First-principles data

DFT (PBE) gives ordered Sn0.5Ge0.5C3 [P-42m, #111] a frequency of the lowest Γ-point optical mode (negative values denote imaginary frequencies) of 205.4 cm-1.

PET-MAD-S 1.6+D3(BJ) (machine-learned potential) gives ordered Ga0.8Al0.2Sb [I-4, #82] a frequency of the lowest Γ-point optical mode (negative values denote imaginary frequencies) of 67.83 cm-1.

DFT-LDA gives BiCuSeO [P4/nmm, #129] (under 2.5 GPa) a frequency of the lowest Γ-point optical mode (negative values denote imaginary frequencies) of 58.01 cm-1.

DFT (PBE) gives CuAu-ordered GaSb0.5As0.5 (sheared by +3.38% between the [110] and [001] axes) a frequency of the lowest Γ-point optical mode (negative values denote imaginary frequencies) of 60.03 cm-1.

Stillinger-Weber (force field) gives wurtzite gallium nitride (+2% biaxial strain parallel to (0001), zero out-of-plane strain) a frequency of the lowest Γ-point optical mode (negative values denote imaginary frequencies) of 171.4 cm-1.

PET-MAD-S 1.6+D3(BJ) (machine-learned potential) gives rock-salt zinc oxide [Fm-3m, #225] (biaxially strained by -0.5% in the (001) plane) a frequency of the lowest Γ-point optical mode (negative values denote imaginary frequencies) of 251.4 cm-1.

DFT (PBE) gives RhNiAl2 [P4/mmm] (at 3 GPa) a frequency of the lowest Γ-point optical mode (negative values denote imaginary frequencies) of 151.0 cm-1.

RPBE predicts that ZrSiO4 [F-43m] has a frequency of the lowest Γ-point optical mode (negative values denote imaginary frequencies) of 42.99 cm-1.

DFT (PBEsol) gives Sn2Mg3As2O2 [I4/mmm] a frequency of the lowest Γ-point optical mode (negative values denote imaginary frequencies) of -151.5 cm-1.

DFT-LDA gives tetragonal barium titanate [P4mm, #99] (biaxially strained by +3% in the (110) plane) a frequency of the lowest Γ-point optical mode (negative values denote imaginary frequencies) of -141.4 cm-1.

revPBE+SOC gives an isolated sheet of molybdenum diselenide (MoSe2) (keeping the MoS2 lattice) a frequency of the lowest Γ-point optical mode (negative values denote imaginary frequencies) of 163.9 cm-1.

PBE+D3(BJ) predicts that AuCuBr2 [P-4m2] has a frequency of the lowest Γ-point optical mode (negative values denote imaginary frequencies) of -84.26 cm-1.

MACE-MPA-0 (machine-learned potential) gives NaLaRu2O6 [Amm2] a frequency of the lowest Γ-point optical mode (negative values denote imaginary frequencies) of 90.44 cm-1.

MACE-MPA-0 (machine-learned potential) predicts that ScGa3O6 [P-3m1] has a frequency of the lowest Γ-point optical mode (negative values denote imaginary frequencies) of 93.70 cm-1.

DFT (PBEsol) predicts that NbRuCoAl [P4mm] (-2.4% biaxial strain in the (001) plane) has a frequency of the lowest Γ-point optical mode (negative values denote imaginary frequencies) of 164.2 cm-1.

MACE-MPA-0 (machine-learned potential) predicts that ordered RuSn0.25Si0.75 [R3, #146] has a frequency of the lowest Γ-point optical mode (negative values denote imaginary frequencies) of 117.6 cm-1.